formula; space group; case; functional; result
GaInO4Zn; R3m; chromium substitutional on gallium, ordered structure, charge state +1, 2 unpaired electrons; GGA-PBEsol; "d_Cr–O (3 nearest O) 1.80 Å; Cr–O stretching force constant for the 3 nearest O neighbors 14.6 eV/Å²; 4th shortest Cr–O interatomic distance 1.93 Å; k_stretch(Cr–O) for the 4th nearest O 3.6 eV/Å²; 5th shortest Cr–O interatomic distance 1.97 Å; k_stretch(Cr–O) for the 5th nearest O 3.3 eV/Å²"
alpha-Al2O3; -; chromium substitutional on aluminum, neutral defect with 3 unpaired electrons; r²SCAN; "d_Cr–O (3 nearest O) 1.94 Å; Cr–O stretching force constant for the 3 nearest O neighbors 9.0 eV/Å²; chromium–oxygen separation for the 4th to 6th closest neighbouring oxygen atoms 1.99 Å; Cr–O stretching force constant for the 4th to 6th nearest O atoms 5.9 eV/Å²"
bixbyite In2O3; -; chromium substitutional on indium, C2-symmetric In site, charge +1, 2 unpaired electrons; HSE; "d_Cr–O (2 nearest O) 1.90 Å; Cr–O stretching force constant for the 2 nearest O neighbors 4.2 eV/Å²; Cr–O distance (3rd to 4th nearest O atoms) 1.92 Å; k_stretch(Cr–O) for the 3rd–4th nearest O 3.7 eV/Å²; chromium–oxygen separation for the 5th to 6th closest neighbouring oxygen atoms 2.11 Å; Cr–O stretching force constant for the 5th to 6th nearest O atoms 0.1 eV/Å²"